First-principles data

formula & symmetry & case & functional & remark & result & expt. \\
\hline
tetragonal Cd$_{2}$MgTe$_{4}$Zn & I-4 & - & r2SCAN meta-GGA & - & lattice constant a 6.422 Å; lattice constant c 12.84 Å; density 5.175 g/cm³; mean distance to the nearest neighbour 2.721 Å & - \\
monoclinic Al$_{3}$C$_{2}$NTi$_{6}$ & Cm & -2.4% biaxial strain in the (010) plane & r2SCAN meta-GGA & - & lattice constant a 5.115 Å; lattice constant b 9.188 Å; lattice constant c 6.903 Å; density 4.291 g/cm³; mean distance to the nearest neighbour 2.239 Å; shortest distance from C to its first shell of neighbours 2.055 Å & - \\
rhombohedral fluorine (F) & R-3m & - & r²SCAN+D3(BJ) & - & lowest optical phonon at the zone centre (negative if imaginary) 17.86 cm⁻¹ & - \\
tetragonal germanium disulfide (GeS$_{2}$) & I-42d & -2.4% uniaxial strain along [110] & HSE06 hybrid DFT & - & calculated smallest direct gap 3.972 eV; energy relative to the unstrained cell 0.971 meV/atom; uniaxial stress, positive in tension -0.514 GPa & - \\
rhombohedral Lu$_{2}$N & R-3m & - & r2SCAN meta-GGA & - & density of states within about 0.2 eV of the Fermi level 0.580 states/eV per atom; mean Fermi velocity 3.835 10⁵ m/s; Drude plasma energy (mean over directions) 3.853 eV; Drude plasma energy (in the basal plane) 4.372 eV; Drude plasma energy (along c) 2.509 eV; resistivity times mean free path, ρλ (mean over directions) 13.74 10⁻¹⁶ Ω m² & - \\
orthorhombic Au$_{2}$CuNb$_{3}$Zn$_{6}$ & Cmmm & -3.6% uniaxial strain along [010] & vdW-DF-cx & - & volume 15.1 Å³ per atom & - \\
LaScAl2 & P4/mmm & - & WC & - & resistivity times mean free path, ρλ (in the basal plane) 17.14 10⁻¹⁶ Ω m²; resistivity times mean free path, ρλ (along c) 22.58 10⁻¹⁶ Ω m² & - \\
monoclinic Cd$_{3}$Ga$_{2}$InS$_{3}$Sb$_{3}$ & Cm & - & optPBE-vdW & - & formation energy -0.41 eV per atom & - \\
CoNiCuSn2 & P3m1 & +2% biaxial strain in the (11-20) plane & HISS & - & calculated band gap 0.00 eV & - \\
orthorhombic Cd$_{6}$STe$_{5}$ & I222 & - & DFT-LDA & - & density of states within about 0.4 eV of the Fermi level 0.072 states/eV per atom & - \\
monoclinic As$_{3}$Be$_{2}$PSn$_{2}$ & C2 & - & DFT (PBEsol) & - & formation energy -0.18 eV per atom & - \\
TiNiGe & P-6m2 & on the lattice of TiIrGe & AM05 & - & calculated band gap 0.00 eV & - \\
rhombohedral F$_{6}$GaV & R-3 & +1.5% biaxial strain in the (0001) plane & DFT (PBEsol) & without LO-TO splitting & highest zone-center phonon 630 cm⁻¹ & - \\
cubic BiHfNi & F-43m & -3% biaxial strain in the (110) plane & HSE06 hybrid DFT & - & lowest optical phonon at the zone centre (negative if imaginary) 131.7 cm⁻¹ & - \\
tetragonal CdHg$_{2}$Te$_{4}$Zn & P-42m & - & DFT (PBEsol) & - & formation energy -0.26 eV per atom & - \\
LiTlSSe & Cc & - & DFT (PBEsol) & doubtful & mean electronic relative permittivity 7.377; long-wavelength refractive index (mean over directions) 2.716 & - \\
Ba4Si2Se3S5 & P1 & - & AM05 & doubtful & hole mass (harmonic mean over directions) 0.545 m_e & - \\
trigonal HMgPRa & P3m1 & - & r2SCAN meta-GGA & - & formation energy -0.87 eV per atom & - \\
trigonal K$_{2}$Nb$_{3}$O$_{9}$Rb & P3m1 & - & r2SCAN meta-GGA & - & highest zone-centre vibration of the computed cell 875.2 cm⁻¹; energy of mixing from KNbO3 and RbNbO3 in the R3m structure 2.388 meV/atom & - \\
tetragonal CaSe$_{5}$Zn$_{4}$ & I-4m2 & - & DFT (PBEsol) & - & lowest optical phonon at the zone centre (negative if imaginary) 20.23 cm⁻¹; mean electronic relative permittivity 6.720; long-wavelength refractive index (mean over directions) 2.592 & - \\
orthorhombic GeNbTi & Ima2 & - & optB86b-vdW & - & volume 16.6 Å³ per atom & - \\
rhombohedral Ga$_{2}$STe & R3m & - & DFT (PBEsol) & - & volume 21.2 Å³ per atom & - \\
bcc sodium & - & - & r2SCAN meta-GGA & - & lattice constant a 4.225 Å; density 1.012 g/cm³; mean distance to the nearest neighbour 3.659 Å; shortest distance from Na to its first shell of neighbours 3.659 Å; longest distance from Na to its first shell of neighbours 3.659 Å & a = 4.289 Å (bcc), density 0.97 g/cm³ (bcc) \\
monoclinic Al$_{2}$BGaSb$_{4}$ & Pm & - & PET-OMAD-S (machine-learned potential) & - & elastic Debye temperature 281.4 K & - \\